First-principles data

Q: What does PBEsol+DMFT give for trigonal TaV2S5Se (P3m1)?
A: The largest lasting moment of a d shell in the paramagnet is 0.592 μB, the largest instantaneous moment of a d shell is 1.860 μB and the mass enhancement of the quasiparticles is 1.452.

Task: estimate the PBEsol+DMFT result for trigonal magnesium lanthanum nickel phosphide MgLaNi2P2 (P-3m1).
Answer: largest lasting moment of a d shell in the paramagnet 0.057 μB, largest instantaneous moment of a d shell 0.947 μB and mass enhancement of the quasiparticles 1.201

Task: estimate the PBEsol+DMFT result for tetragonal intermetallic NbCoGa2 (P4/mmm) (-2% uniaxial strain parallel to [100]).
Answer: largest lasting moment of a d shell in the paramagnet 0.313 μB, largest instantaneous moment of a d shell 1.707 μB and mass enhancement of the quasiparticles 1.512

Task: estimate the PBEsol+DMFT result for cubic intermetallic TiIrZnAl (F-43m).
Answer: largest lasting moment of a d shell in the paramagnet 0.039 μB and largest instantaneous moment of a d shell 1.617 μB

Task: estimate the PBEsol+DMFT result for KSc2FeO6 (R-3).
Answer: largest lasting moment of a d shell in the paramagnet 2.868 μB and largest instantaneous moment of a d shell 3.130 μB

Q: What does PBEsol+DMFT give for cubic vanadium indium nitride V6In2N (Fm-3m)?
A: The largest lasting moment of a d shell in the paramagnet is 0.324 μB, the largest instantaneous moment of a d shell is 1.926 μB and the mass enhancement of the quasiparticles is 1.466.

Task: estimate the PBEsol+DMFT result for hexagonal tantalum niobium nitride TaNb2N3 (P6_3mc).
Answer: largest lasting moment of a d shell in the paramagnet 0.062 μB, largest instantaneous moment of a d shell 1.634 μB and mass enhancement of the quasiparticles 1.062

Q: What does PBEsol+DMFT give for kotulskite (PdTe) (-1.2% uniaxial strain parallel to [1-100])?
A: The largest lasting moment of a d shell in the paramagnet is 0.024 μB, the largest instantaneous moment of a d shell is 0.747 μB and the mass enhancement of the quasiparticles is 1.031.

Q: What does PBEsol+DMFT give for NiAs-type NbS ((10-10) in-plane biaxial strain of +1.5%)?
A: The largest lasting moment of a d shell in the paramagnet is 0.131 μB, the largest instantaneous moment of a d shell is 1.696 μB and the mass enhancement of the quasiparticles is 1.128.

Q: What does PBEsol+DMFT give for rhombohedral intermetallic MnFe2Co (R-3m)?
A: The largest lasting moment of a d shell in the paramagnet is 3.052 μB and the largest instantaneous moment of a d shell is 3.370 μB.

Q: What does PBEsol+DMFT give for tetragonal lanthanum nickel phosphide La2NiP2 (I4/mmm) ((100) in-plane biaxial strain of -1.5%)?
A: The largest lasting moment of a d shell in the paramagnet is 0.112 μB, the largest instantaneous moment of a d shell is 0.976 μB and the mass enhancement of the quasiparticles is 1.217.

Q: What does PBEsol+DMFT give for tetragonal copper iron iodide Cu2FeI4 (I-42m)?
A: The largest lasting moment of a d shell in the paramagnet is 3.898 μB and the largest instantaneous moment of a d shell is 3.913 μB.

Task: estimate the PBEsol+DMFT result for Zr5TiO6 (P-6).
Answer: largest lasting moment of a d shell in the paramagnet 0.000 μB, largest instantaneous moment of a d shell 1.433 μB and mass enhancement of the quasiparticles 1.093

Task: estimate the PBEsol+DMFT result for cubic intermetallic CoNi (Pm-3m).
Answer: largest lasting moment of a d shell in the paramagnet 1.594 μB and largest instantaneous moment of a d shell 1.847 μB

Task: estimate the PBEsol+DMFT result for tetragonal intermetallic MgLaCoAl2 (P4/mmm).
Answer: largest lasting moment of a d shell in the paramagnet 0.103 μB, largest instantaneous moment of a d shell 1.266 μB and mass enhancement of the quasiparticles 1.177

Task: estimate the PBEsol+DMFT result for Na2TiTeO6 (R3).
Answer: largest lasting moment of a d shell in the paramagnet 0.000 μB and largest instantaneous moment of a d shell 1.149 μB

Q: What does PBEsol+DMFT give for Pd7Li (Fm-3m)?
A: The largest lasting moment of a d shell in the paramagnet is 0.106 μB, the largest instantaneous moment of a d shell is 0.703 μB and the mass enhancement of the quasiparticles is 1.222.

Task: estimate the PBEsol+DMFT result for cubic rubidium ruthenium bromide Rb2RuBr6 (Fm-3m).
Answer: largest lasting moment of a d shell in the paramagnet 1.766 μB and largest instantaneous moment of a d shell 2.157 μB

Task: estimate the PBEsol+DMFT result for triclinic PdS2Cl6 (P-1).
Answer: largest lasting moment of a d shell in the paramagnet 0.000 μB and largest instantaneous moment of a d shell 0.809 μB

Q: What does PBEsol+DMFT give for L10 VIr (P4/mmm) (+5.4% shear strain between [110] and [001])?
A: The largest lasting moment of a d shell in the paramagnet is 0.299 μB, the largest instantaneous moment of a d shell is 1.866 μB and the mass enhancement of the quasiparticles is 1.270.

Task: estimate the PBEsol+DMFT result for cubic intermetallic HfTaNbIr (F-43m).
Answer: largest lasting moment of a d shell in the paramagnet 0.206 μB, largest instantaneous moment of a d shell 1.716 μB and mass enhancement of the quasiparticles 1.085

Q: What does PBEsol+DMFT give for trigonal TiMo2CN2 (P3m1)?
A: The largest lasting moment of a d shell in the paramagnet is 0.166 μB, the largest instantaneous moment of a d shell is 1.688 μB and the mass enhancement of the quasiparticles is 1.159.

Task: estimate the PBEsol+DMFT result for tetragonal barium nickel phosphide BaNi2P2 (I4/mmm) (under 1.5 GPa).
Answer: largest lasting moment of a d shell in the paramagnet 0.058 μB, largest instantaneous moment of a d shell 1.009 μB and mass enhancement of the quasiparticles 1.180

Task: estimate the PBEsol+DMFT result for hexagonal ruthenium boride RuB (P-6m2).
Answer: largest lasting moment of a d shell in the paramagnet 0.034 μB, largest instantaneous moment of a d shell 1.507 μB and mass enhancement of the quasiparticles 1.127